When C2CdN2Se2 (P2_1/c) is calculated with HSE06+D3(BJ), the calculated bandgap energy is 3.65 eV.

When GdIn4La3 (P4/mmm) is calculated with GGA-PBEsol, the calculated bandgap energy is 0.00 eV.

When C2H12Ga2N2 (P2_1/c) (+0.75% [001]/[010] shear strain) is calculated with HSE06+D3, the calculated bandgap energy is 6.07 eV.

When 4H-SZn ((11-20) plane strained biaxially by -0.5%) is calculated with evGW@r2SCAN, the calculated bandgap energy is 4.01 eV. In experiments on unstrained SZn (4H, P63mc), the band gap is 3.85 eV.

We ran MN12-SX on Ca2Al2S5 (P-3m1) and found that its calculated bandgap energy is 3.02 eV.

When C20H8S2 (P21/c) (at 3 GPa) is calculated with DD-r2SCANH, the calculated bandgap energy is 2.96 eV.

We ran vdW-DF-cx on SrMoPO2 (P4/mmm) (at 4 GPa) and found that its calculated bandgap energy is 0.00 eV.

When Ag2K2S4Ti (P1) is calculated with HSE, the calculated bandgap energy is 1.19 eV.

When Au4Ti (I4/m) (+1.5% uniaxial deformation along [100]) is calculated with HSE, the calculated bandgap energy is 0.00 eV.

We ran r²SCAN on In2AsPS6 (Pmmn) and found that its calculated bandgap energy is 1.16 eV.

When Nb5Ni2 (I4/mmm) (pressurized to 8 GPa) is calculated with HSE, the calculated bandgap energy is 0.00 eV.

When BiCl6Rb (R-3m) is calculated with HSEsol, the calculated bandgap energy is 1.76 eV.

When AlGaNi3Ta (Pmmm) is calculated with r²SCAN, the calculated bandgap energy is 0.00 eV.

When Ag2GaInO4 (P312) is calculated with HSE, the calculated bandgap energy is 1.81 eV.

When Ru4Ta3Zn (R-3m) (in the V3Ru4Zn lattice) is calculated with HSE, the calculated bandgap energy is 0.00 eV.

When O2Se (Pmc2_1) is calculated with HSE06+D3, the calculated bandgap energy is 5.18 eV.